ZrCs2Br5I in I4mm, No. 107
functional: DFT (r2SCAN)
harmonic mean of the directional hole effective masses: 0.977 m₀

SiC3N4 in Pm, No. 6
functional: PBEsol+D3
harmonic mean of the directional hole effective masses: 0.710 m₀

LuIn3GaN5 in R3m
functional: DFT (r2SCAN)
harmonic mean of the directional hole effective masses: 0.529 m₀

InMgCsBr2Cl4 in C2, No. 5
functional: DFT (r2SCAN)
remark: doubtful
harmonic mean of the directional hole effective masses: 3.957 m₀

MoAl2Sr2BaO9 in P-3m1, No. 164
functional: DFT (PBEsol)
remark: doubtful
harmonic mean of the directional hole effective masses: 1.196 m₀

SrB2C2 in I4/mcm
functional: PBEsol+D3(BJ)
remark: doubtful: the gap is so narrow that the bands may be inverted
harmonic mean of the directional hole effective masses: 0.524 m₀

ordered Cs0.5Rb0.5Li2P in Pmm2, No. 25
functional: rVV10+SOC
remark: doubtful
harmonic mean of the directional hole effective masses: 0.513 m₀

ordered Ge0.5Si0.5SSe in C2, No. 5
functional: DFT-LDA
remark: doubtful
harmonic mean of the directional hole effective masses: 0.990 m₀

rock-salt CsF in Fm-3m, No. 225, +1.6% [001] uniaxial strain, lateral dimensions fixed
functional: DFT (PBEsol)
harmonic mean of the directional hole effective masses: 1.836 m₀
E_strain: 0.760 meV/atom
stress along the uniaxial loading direction (positive for tension): 0.710 GPa

CdKSbCl6 in P312, No. 149
functional: hybrid DFT (HSE06)
remark: doubtful
harmonic mean of the directional hole effective masses: 6.357 m₀

BiN2F5 in Immm
functional: HSE06+D3(BJ)
remark: doubtful
harmonic mean of the directional hole effective masses: 6.913 m₀

WLiKO4 in I-4, No. 82
functional: DFT-LDA
remark: doubtful
harmonic mean of the directional hole effective masses: 6.497 m₀